Simulation summary

PBE run on ordered Zn2Ge0.5Si0.5O4 (I-4, tetragonal), ε_[110] = -1%, uniaxial finished: V/N = 12 Å3/atom